Calculated properties

compound & symmetry & functional & remark & result \\
\hline
tetragonal Li$_{4}$OI$_{2}$ & I4/mmm & r²SCAN+D3(BJ)-ATM & without LO-TO splitting & maximum zone-center phonon frequency (no LO-TO splitting) 590 cm⁻¹ \\
tetragonal ordered PbS$_{0.5}$Se$_{0.5}$ & I-42d & r²SCAN+rVV10 & doubtful & average electron effective mass 0.46 m_0 \\